Calculated properties

Within r2SCAN on r2SCAN+rVV10 geometries, a surface Zr atom (bonded to 6 O, and to F of the adsorbate; 1.6 Å below the adsorbate-free surface's top heavy atom; one of 3 alike) beside the adsorbed product of the step WF5* → WF4* + F* (earlier: WF6 dissociates at its bond to F) on bare monoclinic ZrO2(-111) (coverage 0.75 per nm²) (remark: the product may have lower forms) is found to have a Bader atomic charge q(Zr) in the electronic ground state of 2.67 e, a Q_Bader of Zr (final state, incl. core-hole charge) of 2.74 e and a max–min spread in initial-state Zr 3d5/2 chemical shifts among like atoms of 0.49 eV.